Calculated properties

CuMg2InTe4 [I-42m, no. 121], element: Cu | r2SCAN+rVV10, harmonic | r2SCAN wavenumber of the lowest Γ-point optical phonon (negative when imaginary) 51 cm^-1 | ω_max(Γ) (r2SCAN, no LO-TO splitting) 271 cm^-1 | lowest r2SCAN phonon frequency at zone-boundary points q = G/2 (negative if imaginary) 34 cm^-1 | r2SCAN most negative phonon frequency (0 if no imaginary modes) 0 cm^-1 | highest frequency in the r²SCAN phonon dispersion 294 cm^-1 | r2SCAN phonon frequency averaged over all modes 139 cm^-1
Sc2AsS [R-3m] | r2SCAN, harmonic | r2SCAN wavenumber of the lowest Γ-point optical phonon (negative when imaginary) 186 cm^-1 | ω_max(Γ) (r2SCAN, no LO-TO splitting) 296 cm^-1 | lowest r2SCAN phonon frequency at zone-boundary points q = G/2 (negative if imaginary) 92 cm^-1 | r2SCAN most negative phonon frequency (0 if no imaginary modes) 0 cm^-1 | highest frequency in the r²SCAN phonon dispersion 296 cm^-1 | r2SCAN phonon frequency averaged over all modes 204 cm^-1
Zn4H2SCl4 [Cmc21] | r2SCAN, harmonic | r2SCAN wavenumber of the lowest Γ-point optical phonon (negative when imaginary) 25 cm^-1 | ω_max(Γ) (r2SCAN, no LO-TO splitting) 1652 cm^-1 | lowest r2SCAN phonon frequency at zone-boundary points q = G/2 (negative if imaginary) 18 cm^-1 | r2SCAN most negative phonon frequency (0 if no imaginary modes) 0 cm^-1 | highest frequency in the r²SCAN phonon dispersion 1655 cm^-1 | r2SCAN phonon frequency averaged over all modes 332 cm^-1
Ag2Zn2ThSiO4(AsO4)2 [I4_1/acd, no. 142] | r2SCAN, harmonic | r2SCAN wavenumber of the lowest Γ-point optical phonon (negative when imaginary) 48 cm^-1 | ω_max(Γ) (r2SCAN, no LO-TO splitting) 960 cm^-1 | lowest r2SCAN phonon frequency at zone-boundary points q = G/2 (negative if imaginary) 45 cm^-1 | r2SCAN most negative phonon frequency (0 if no imaginary modes) 0 cm^-1 | highest frequency in the r²SCAN phonon dispersion 961 cm^-1 | r2SCAN phonon frequency averaged over all modes 360 cm^-1
Ta3Ru2 [R-3m, no. 166] | r2SCAN, harmonic | r2SCAN wavenumber of the lowest Γ-point optical phonon (negative when imaginary) 81 cm^-1 | ω_max(Γ) (r2SCAN, no LO-TO splitting) 207 cm^-1 | lowest r2SCAN phonon frequency at zone-boundary points q = G/2 (negative if imaginary) 43 cm^-1 | r2SCAN most negative phonon frequency (0 if no imaginary modes) 0 cm^-1 | highest frequency in the r²SCAN phonon dispersion 212 cm^-1 | r2SCAN phonon frequency averaged over all modes 146 cm^-1
Tb11CdAuGe11O42 [P-3m1, no. 164], element: Ge | r2SCAN, harmonic | r2SCAN wavenumber of the lowest Γ-point optical phonon (negative when imaginary) 56 cm^-1 | ω_max(Γ) (r2SCAN, no LO-TO splitting) 778 cm^-1 | lowest r2SCAN phonon frequency at zone-boundary points q = G/2 (negative if imaginary) 35 cm^-1 | r2SCAN most negative phonon frequency (0 if no imaginary modes) 0 cm^-1 | highest frequency in the r²SCAN phonon dispersion 780 cm^-1 | r2SCAN phonon frequency averaged over all modes 374 cm^-1
thulium monotelluride (TmTe) [Fm-3m, no. 225], element: Te | r2SCAN+rVV10, harmonic | r2SCAN wavenumber of the lowest Γ-point optical phonon (negative when imaginary) 153 cm^-1 | ω_max(Γ) (r2SCAN, no LO-TO splitting) 153 cm^-1 | lowest r2SCAN phonon frequency at zone-boundary points q = G/2 (negative if imaginary) -21 cm^-1 | r2SCAN most negative phonon frequency (0 if no imaginary modes) -21 cm^-1 | highest frequency in the r²SCAN phonon dispersion 158 cm^-1; vs measured: zone-centre TO phonon = 115 cm⁻¹ (IR reflectivity)
Cs2Nd2(SeO3)(TeO3)I4 [Pm] | r2SCAN, harmonic | r2SCAN wavenumber of the lowest Γ-point optical phonon (negative when imaginary) 21 cm^-1 | ω_max(Γ) (r2SCAN, no LO-TO splitting) 872 cm^-1 | lowest r2SCAN phonon frequency at zone-boundary points q = G/2 (negative if imaginary) 9 cm^-1 | r2SCAN most negative phonon frequency (0 if no imaginary modes) 0 cm^-1 | highest frequency in the r²SCAN phonon dispersion 882 cm^-1 | r2SCAN phonon frequency averaged over all modes 219 cm^-1
Ni3BeZn2 [P4/mmm, no. 123] | r2SCAN, harmonic | r2SCAN wavenumber of the lowest Γ-point optical phonon (negative when imaginary) 121 cm^-1 | ω_max(Γ) (r2SCAN, no LO-TO splitting) 497 cm^-1 | lowest r2SCAN phonon frequency at zone-boundary points q = G/2 (negative if imaginary) 65 cm^-1 | r2SCAN most negative phonon frequency (0 if no imaginary modes) 0 cm^-1 | highest frequency in the r²SCAN phonon dispersion 498 cm^-1 | r2SCAN phonon frequency averaged over all modes 237 cm^-1
Zn2NiTi3O9 [P-3] | harmonic phonons (r2SCAN, with PBEsol+U's Born charges) | r2SCAN wavenumber of the lowest Γ-point optical phonon (negative when imaginary) 70 cm^-1 | ω_max(Γ) (r2SCAN, no LO-TO splitting) 761 cm^-1 | lowest r2SCAN phonon frequency at zone-boundary points q = G/2 (negative if imaginary) 35 cm^-1 | r2SCAN most negative phonon frequency (0 if no imaginary modes) 0 cm^-1 | highest frequency in the r²SCAN phonon dispersion 762 cm^-1 | r2SCAN phonon frequency averaged over all modes 366 cm^-1
zirconium nitride (ZrN) [P6_3/mmc, no. 194] | r2SCAN, harmonic | r2SCAN wavenumber of the lowest Γ-point optical phonon (negative when imaginary) 181 cm^-1 | ω_max(Γ) (r2SCAN, no LO-TO splitting) 625 cm^-1 | lowest r2SCAN phonon frequency at zone-boundary points q = G/2 (negative if imaginary) 122 cm^-1 | r2SCAN most negative phonon frequency (0 if no imaginary modes) 0 cm^-1 | highest frequency in the r²SCAN phonon dispersion 637 cm^-1 | r2SCAN phonon frequency averaged over all modes 351 cm^-1
MgO2 [Pnnm] | r2SCAN, harmonic | r2SCAN wavenumber of the lowest Γ-point optical phonon (negative when imaginary) 186 cm^-1 | ω_max(Γ) (r2SCAN, no LO-TO splitting) 929 cm^-1 | lowest r2SCAN phonon frequency at zone-boundary points q = G/2 (negative if imaginary) 135 cm^-1 | r2SCAN most negative phonon frequency (0 if no imaginary modes) 0 cm^-1 | highest frequency in the r²SCAN phonon dispersion 931 cm^-1 | r2SCAN phonon frequency averaged over all modes 421 cm^-1
AlTi2O4N [Cmcm] | r2SCAN, harmonic | r2SCAN wavenumber of the lowest Γ-point optical phonon (negative when imaginary) 93 cm^-1 | ω_max(Γ) (r2SCAN, no LO-TO splitting) 838 cm^-1 | minimum phonon frequency at zone-boundary points that double the primitive cell (r2SCAN, imaginary shown as negative) 68 cm^-1 | r2SCAN most negative phonon frequency (0 if no imaginary modes) -35 cm^-1 | highest frequency in the r²SCAN phonon dispersion 931 cm^-1
V5MoGe2 [P-4m2, no. 115] | r2SCAN, harmonic | r2SCAN wavenumber of the lowest Γ-point optical phonon (negative when imaginary) 139 cm^-1 | ω_max(Γ) (r2SCAN, no LO-TO splitting) 283 cm^-1 | lowest r2SCAN phonon frequency at zone-boundary points q = G/2 (negative if imaginary) 94 cm^-1 | r2SCAN most negative phonon frequency (0 if no imaginary modes) 0 cm^-1 | highest frequency in the r²SCAN phonon dispersion 305 cm^-1 | r2SCAN phonon frequency averaged over all modes 211 cm^-1
NiMn2N3 [Immm, no. 71] | r2SCAN, harmonic | r2SCAN wavenumber of the lowest Γ-point optical phonon (negative when imaginary) 183 cm^-1 | ω_max(Γ) (r2SCAN, no LO-TO splitting) 524 cm^-1 | lowest r2SCAN phonon frequency at zone-boundary points q = G/2 (negative if imaginary) 150 cm^-1 | r2SCAN most negative phonon frequency (0 if no imaginary modes) 0 cm^-1 | highest frequency in the r²SCAN phonon dispersion 547 cm^-1 | r2SCAN phonon frequency averaged over all modes 331 cm^-1
MgCu2Ge [Cmcm, no. 63] | r2SCAN, harmonic | r2SCAN wavenumber of the lowest Γ-point optical phonon (negative when imaginary) 63 cm^-1 | ω_max(Γ) (r2SCAN, no LO-TO splitting) 271 cm^-1 | lowest r2SCAN phonon frequency at zone-boundary points q = G/2 (negative if imaginary) 39 cm^-1 | r2SCAN most negative phonon frequency (0 if no imaginary modes) 0 cm^-1 | highest frequency in the r²SCAN phonon dispersion 271 cm^-1 | r2SCAN phonon frequency averaged over all modes 163 cm^-1
FeTiN2 [R-3m, no. 166] | r2SCAN, harmonic | r2SCAN wavenumber of the lowest Γ-point optical phonon (negative when imaginary) 96 cm^-1 | ω_max(Γ) (r2SCAN, no LO-TO splitting) 634 cm^-1 | lowest r2SCAN phonon frequency at zone-boundary points q = G/2 (negative if imaginary) 96 cm^-1 | r2SCAN most negative phonon frequency (0 if no imaginary modes) -46 cm^-1 | highest frequency in the r²SCAN phonon dispersion 634 cm^-1
Ca2AlSbO6 [P2_1/c, no. 14] | r2SCAN, harmonic | r2SCAN wavenumber of the lowest Γ-point optical phonon (negative when imaginary) 132 cm^-1 | ω_max(Γ) (r2SCAN, no LO-TO splitting) 782 cm^-1 | lowest r2SCAN phonon frequency at zone-boundary points q = G/2 (negative if imaginary) 97 cm^-1 | r2SCAN most negative phonon frequency (0 if no imaginary modes) 0 cm^-1 | highest frequency in the r²SCAN phonon dispersion 791 cm^-1 | r2SCAN phonon frequency averaged over all modes 378 cm^-1
V3Ru5CuGe [R3m, no. 160], element: Ge | r2SCAN, harmonic | r2SCAN wavenumber of the lowest Γ-point optical phonon (negative when imaginary) 116 cm^-1 | ω_max(Γ) (r2SCAN, no LO-TO splitting) 284 cm^-1 | lowest r2SCAN phonon frequency at zone-boundary points q = G/2 (negative if imaginary) 59 cm^-1 | r2SCAN most negative phonon frequency (0 if no imaginary modes) 0 cm^-1 | highest frequency in the r²SCAN phonon dispersion 330 cm^-1 | r2SCAN phonon frequency averaged over all modes 199 cm^-1
MgBe3O4 [Pmn2_1, no. 31] | r2SCAN, harmonic | r2SCAN wavenumber of the lowest Γ-point optical phonon (negative when imaginary) 227 cm^-1 | ω_max(Γ) (r2SCAN, no LO-TO splitting) 879 cm^-1 | minimum phonon frequency at zone-boundary points that double the primitive cell (r2SCAN, imaginary shown as negative) 127 cm^-1 | r2SCAN most negative phonon frequency (0 if no imaginary modes) 0 cm^-1 | highest frequency in the r²SCAN phonon dispersion 1032 cm^-1 | r2SCAN phonon frequency averaged over all modes 557 cm^-1
Cs2RbH3 [P-3m1], element: H | r2SCAN, harmonic | r2SCAN wavenumber of the lowest Γ-point optical phonon (negative when imaginary) 67 cm^-1 | ω_max(Γ) (r2SCAN, no LO-TO splitting) 550 cm^-1 | lowest r2SCAN phonon frequency at zone-boundary points q = G/2 (negative if imaginary) 16 cm^-1 | r2SCAN most negative phonon frequency (0 if no imaginary modes) 0 cm^-1 | highest frequency in the r²SCAN phonon dispersion 728 cm^-1 | r2SCAN phonon frequency averaged over all modes 279 cm^-1
TiNbRu2 [Pm-3m, no. 221] | r2SCAN, harmonic | r2SCAN wavenumber of the lowest Γ-point optical phonon (negative when imaginary) 125 cm^-1 | ω_max(Γ) (r2SCAN, no LO-TO splitting) 285 cm^-1 | lowest r2SCAN phonon frequency at zone-boundary points q = G/2 (negative if imaginary) 61 cm^-1 | r2SCAN most negative phonon frequency (0 if no imaginary modes) 0 cm^-1 | highest frequency in the r²SCAN phonon dispersion 288 cm^-1 | r2SCAN phonon frequency averaged over all modes 175 cm^-1
Ti2AlC MAX phase, element: Al | r2SCAN, harmonic | r2SCAN wavenumber of the lowest Γ-point optical phonon (negative when imaginary) 99 cm^-1 | ω_max(Γ) (r2SCAN, no LO-TO splitting) 650 cm^-1 | lowest r2SCAN phonon frequency at zone-boundary points q = G/2 (negative if imaginary) 63 cm^-1 | r2SCAN most negative phonon frequency (0 if no imaginary modes) 0 cm^-1 | highest frequency in the r²SCAN phonon dispersion 687 cm^-1 | r2SCAN phonon frequency averaged over all modes 352 cm^-1
CsK8Br [P3m1, no. 156] | r2SCAN, harmonic (remark: relaxed again to a volume 8% larger than its try's) | r2SCAN wavenumber of the lowest Γ-point optical phonon (negative when imaginary) 8 cm^-1 | ω_max(Γ) (r2SCAN, no LO-TO splitting) 96 cm^-1 | lowest r2SCAN phonon frequency at zone-boundary points q = G/2 (negative if imaginary) 4 cm^-1 | r2SCAN most negative phonon frequency (0 if no imaginary modes) 0 cm^-1 | highest frequency in the r²SCAN phonon dispersion 96 cm^-1 | r2SCAN phonon frequency averaged over all modes 54 cm^-1
B21O24N5 [R32, no. 155] | r2SCAN, harmonic (remark: relaxed again to a c axis 10% shorter than its try's) | r2SCAN wavenumber of the lowest Γ-point optical phonon (negative when imaginary) 29 cm^-1 | ω_max(Γ) (r2SCAN, no LO-TO splitting) 1561 cm^-1 | lowest r2SCAN phonon frequency at zone-boundary points q = G/2 (negative if imaginary) 34 cm^-1 | r2SCAN most negative phonon frequency (0 if no imaginary modes) 0 cm^-1 | highest frequency in the r²SCAN phonon dispersion 1583 cm^-1 | r2SCAN phonon frequency averaged over all modes 740 cm^-1
CaCuO3 [Pnma, no. 62] | r2SCAN, harmonic | r2SCAN wavenumber of the lowest Γ-point optical phonon (negative when imaginary) 123 cm^-1 | ω_max(Γ) (r2SCAN, no LO-TO splitting) 586 cm^-1 | lowest r2SCAN phonon frequency at zone-boundary points q = G/2 (negative if imaginary) 67 cm^-1 | r2SCAN most negative phonon frequency (0 if no imaginary modes) 0 cm^-1 | highest frequency in the r²SCAN phonon dispersion 586 cm^-1 | r2SCAN phonon frequency averaged over all modes 304 cm^-1
KSiB3 [R-3m, no. 166] | r2SCAN+rVV10, harmonic | r2SCAN wavenumber of the lowest Γ-point optical phonon (negative when imaginary) 172 cm^-1 | ω_max(Γ) (r2SCAN, no LO-TO splitting) 1036 cm^-1 | lowest r2SCAN phonon frequency at zone-boundary points q = G/2 (negative if imaginary) 118 cm^-1 | r2SCAN most negative phonon frequency (0 if no imaginary modes) 0 cm^-1 | highest frequency in the r²SCAN phonon dispersion 1036 cm^-1 | r2SCAN phonon frequency averaged over all modes 499 cm^-1
Sn3IrF3 [R-3c, no. 167], element: Sn | r2SCAN+rVV10, harmonic | r2SCAN wavenumber of the lowest Γ-point optical phonon (negative when imaginary) -76 cm^-1 | ω_max(Γ) (r2SCAN, no LO-TO splitting) 264 cm^-1 | lowest r2SCAN phonon frequency at zone-boundary points q = G/2 (negative if imaginary) -54 cm^-1 | r2SCAN most negative phonon frequency (0 if no imaginary modes) -76 cm^-1 | highest frequency in the r²SCAN phonon dispersion 322 cm^-1
CsBaP [Pnma, no. 62], element: Ba | r2SCAN, harmonic | r2SCAN wavenumber of the lowest Γ-point optical phonon (negative when imaginary) 39 cm^-1 | ω_max(Γ) (r2SCAN, no LO-TO splitting) 222 cm^-1 | lowest r2SCAN phonon frequency at zone-boundary points q = G/2 (negative if imaginary) 26 cm^-1 | r2SCAN most negative phonon frequency (0 if no imaginary modes) 0 cm^-1 | highest frequency in the r²SCAN phonon dispersion 231 cm^-1 | r2SCAN phonon frequency averaged over all modes 98 cm^-1
ZnGaGeN3 [P2_1, no. 4] | r2SCAN, harmonic | r2SCAN wavenumber of the lowest Γ-point optical phonon (negative when imaginary) 122 cm^-1 | ω_max(Γ) (r2SCAN, no LO-TO splitting) 775 cm^-1 | lowest r2SCAN phonon frequency at zone-boundary points q = G/2 (negative if imaginary) 75 cm^-1 | r2SCAN most negative phonon frequency (0 if no imaginary modes) 0 cm^-1 | highest frequency in the r²SCAN phonon dispersion 799 cm^-1 | r2SCAN phonon frequency averaged over all modes 417 cm^-1
Li3MgNiO2F3 [P4/nmm, no. 129] | harmonic phonons (r2SCAN, with PBEsol+U's Born charges) | r2SCAN wavenumber of the lowest Γ-point optical phonon (negative when imaginary) 74 cm^-1 | ω_max(Γ) (r2SCAN, no LO-TO splitting) 658 cm^-1 | lowest r2SCAN phonon frequency at zone-boundary points q = G/2 (negative if imaginary) 31 cm^-1 | highest frequency in the r²SCAN phonon dispersion 692 cm^-1
Cr2SiO5 [P-1] | harmonic phonons (r2SCAN, with PBEsol+U's Born charges) | r2SCAN wavenumber of the lowest Γ-point optical phonon (negative when imaginary) 157 cm^-1 | ω_max(Γ) (r2SCAN, no LO-TO splitting) 965 cm^-1 | lowest r2SCAN phonon frequency at zone-boundary points q = G/2 (negative if imaginary) 94 cm^-1 | r2SCAN most negative phonon frequency (0 if no imaginary modes) 0 cm^-1 | highest frequency in the r²SCAN phonon dispersion 1032 cm^-1 | r2SCAN phonon frequency averaged over all modes 480 cm^-1